DFT results

* Cd3ZnSe3Te (Cm): PET-OMat-S (machine-learned potential) shear modulus (Hill average) 16.15 GPa, Young's modulus (Hill average) 43.07 GPa, Poisson's ratio (Hill average) 0.333, longitudinal speed of sound in a polycrystal 3.477 km/s, transverse speed of sound in a polycrystal 1.738 km/s, elastic Debye temperature 187.3 K
* Y3Te2S2 (C2/m, No. 12), (001) surface plane, 14.4 Å thin film: r2SCAN calculated band gap 0.00 eV